First-principles data

Within HISS, Zr4Ga2BC (space group P2/m) is found to have a DOS near E$_{F}$ (about ±0.4 eV) of 0.363 states/eV per atom.

Within r²SCAN, Fe3Ru5Co2Ni4 (space group Amm2) (remark: doubtful: the cell and its end members may not have kept one structure) is found to have a ΔE$_{mix}$ vs. Fmm2 Fe$_{4}$CoNi$_{2}$ and Fmm2 Ru$_{4}$CoNi$_{2}$ of 61.96 meV per atom.

Neutral S on the Cl site (S$_{Cl}$) in AlClS (space group P2$_{1}$/m) (48-atom simulation cell) was studied in optB88-vdW, where its net spin magnetisation per cell equals 1 Bohr magnetons and its largest single-site spin moment (m$_{max}$) equals 0.789 Bohr magnetons.

ordered Zn$_{0.5}$Cd$_{1.5}$GaNO$_{2}$ (space group P1) was studied in SevenNet-l3i5 (machine-learned potential), where its V/N equals 14 Å^3/atom.

Within HISS, Al$_{3}$N$_{7}$Sc$_{4}$ (space group C2/m) is found to have a computed largest E$_{g}$ near the Fermi energy of 2.348 eV and a computed energy gap between occupied and unoccupied states of 2.348 eV.

Al$_{2}$HfV (space group P4/mmm) was studied in SG4, where its DOS near E$_{F}$ (about ±0.4 eV) equals 0.791 states/eV per atom.

Within GGA-PBEsol, a Mo-on-As substitution (Mo$_{As}$) in As$_{2}$Cu$_{3}$O$_{8}$ (space group P$\bar{1}$) (1-in-4 replacement) (remark: not the ground state; doubtful: two programs disagree under PBEsol) is found to have a DOS near E$_{F}$ (about ±0.4 eV) of 0.260 states/eV per atom, a spin polarization near E$_{F}$ of -34.23 % and a net spin magnetisation per cell of 4.967 Bohr magnetons.

Within r²SCAN, AgMg$_{5}$Rh (space group P4/mmm) is found to have an a-axis lattice constant of 4.568 Å and a lattice constant c of 6.589 Å.

A S-on-Te substitution (S$_{Te}$) in GaSiTe$_{4}$ (space group I$\bar{4}$) (1-in-20 replacement) was studied in r²SCAN, where its lattice constant c equals 10.70 Å, its mean dopant-site bond length (CN = 2) equals 2.196 Å and its relative change in mean atomic volume equals -0.787 %.

Within LDA, neutral P on the Ga site (P$_{Ga}$) (site 1 of 4) in Ga$_{4}$In$_{3}$P$_{7}$ (space group R3m) (vs. pure elements, 42 atoms/cell) (remark: doubtful: it includes the strain energy of another functional's geometry) is found to have a ΔE$_{f}$ of 2.5 eV.

Within GGA-PBEsol, aluminum diboride (space group P6/mmm) is found to have a DOS near E$_{F}$ (about ±0.4 eV) of 0.125 states/eV per atom.

Within HSE06+D3(BJ), an Al-on-Sn substitution (Al$_{Sn}$) (next to 3 S and 3 Se) in ordered HfSnS$_{2.5}$Se$_{1.5}$ (space group P3m1) (1-in-6 replacement) (remark: doubtful: it includes the strain energy of another functional's geometry) is found to have a substitution energy E$_{sub}$ of -0.5 eV.

the strontium orthosilicate(001) surface (space group Fddd) (film thickness 9.7 Å) was studied in r²SCAN, where its electron affinity (EA) equals 1.9 eV.

An O-on-S substitution (O$_{S}$) (site 3 of 3) in ordered PtS$_{0.6}$SeTe$_{0.4}$ (space group P3m1) (1-in-9 replacement) was studied in SOGGA, where its DOS near E$_{F}$ (about ±0.4 eV) equals 0.291 states/eV per atom.

Mo$_{2}$Si$_{4}$Ta (space group Amm2) was studied in GGA-PBEsol, where its V/N equals 14 Å^3/atom.

Within r²SCAN+D3(BJ)-ATM, a F-on-O substitution (F$_{O}$) (next to 2 Ir and 1 Ru) in IrO$_{4}$Ru (space group Cmmm) (1-in-16 replacement) is found to have a DOS near E$_{F}$ (about ±0.4 eV) of 0.460 states/eV per atom.